## GaMnInF$_6$ (P312)
HSE06 results
net moment: 0.6 μB per atom

## Co2NiAl4 (R3m), (11-20) surface, 5.4 Å film
PBEsol results
net moment: 0.2 μB per atom

## ZnIrMnTi(110) surface (F$\bar{4}$3m), 6.3 Å slab
mBEEF results
remark: doubtful
net moment: 0.8 μB per atom

## CoC$_4$N$_6$ (P4$_2$/mnm)
PBEsol+SOC results
net moment: 0.3 μB per atom